* Na4ThMo4O16 [I41/a]: DFT (r2SCAN) quadrupole coupling size (Th) 1395 MHz, highest NQR line (Th) 418 MHz, field gradient Vzz (Mo) 3.27 ×10²¹ V/m², field gradient's asymmetry (Mo) 0.71, quadrupole coupling size (Mo) 1.74 MHz, highest NQR line (Mo) 0.482 MHz
* Zr2Co3Ni4 [No. 69]: DFT (r2SCAN) quadrupole coupling size (Ni) 9.89 MHz, highest NQR line (Ni) 5.18 MHz
* CoCl2·H2O [Pna21]: r²SCAN+U+rVV10 quadrupole coupling size (O) 9.82 MHz, highest NQR line (O) 2.79 MHz
* RbGdTeS [No. 160]: r²SCAN+rVV10 quadrupole coupling size (Gd) 128 MHz, highest NQR line (Gd) 63.8 MHz, field gradient Vzz (Te) 2.98 ×10²¹ V/m², field gradient's asymmetry (Te) 0.01, field gradient Vzz (S) -0.69 ×10²¹ V/m², field gradient's asymmetry (S) 0.02
* Sr2MgAg2Zn [Ibam]: DFT (r2SCAN) quadrupole coupling size (Zn) 2.00 MHz, highest NQR line (Zn) 0.599 MHz
* β-MnO2 [P42/mnm]: r²SCAN+U quadrupole coupling size (O) 7.08 MHz, highest NQR line (O) 2.09 MHz
* La2Rh4AlSi3 [No. 115]: DFT (r2SCAN) quadrupole coupling size (Al) 2.63 MHz, highest NQR line (Al) 0.789 MHz
* Co3Ga2Al2 [R-3m]: DFT (r2SCAN) quadrupole coupling size (Al) 5.90 MHz, highest NQR line (Al) 1.77 MHz
* Lu2MgGe2 [No. 127]: DFT (r2SCAN) quadrupole coupling size (Mg) 1.51 MHz, highest NQR line (Mg) 0.453 MHz, field gradient Vzz (Ge) 9.74 ×10²¹ V/m², field gradient's asymmetry (Ge) 0.71, quadrupole coupling size (Ge) 46.2 MHz, highest NQR line (Ge) 7.37 MHz
* InTiS2 [No. 166]: DFT (r2SCAN) quadrupole coupling size (Ti) 12.8 MHz, highest NQR line (Ti) 2.74 MHz, field gradient Vzz (S) 2.30 ×10²¹ V/m², field gradient's asymmetry (S) 0.00, quadrupole coupling size (S) 3.86 MHz, highest NQR line (S) 1.93 MHz
* RbK2CeCl6 [No. 14]: r²SCAN+U quadrupole coupling size (K) 1.77 MHz, highest NQR line (K) 0.968 MHz
* SrSn6Bi2 [C2/m]: r²SCAN+rVV10 quadrupole coupling size (Bi) 319 MHz, highest NQR line (Bi) 50.9 MHz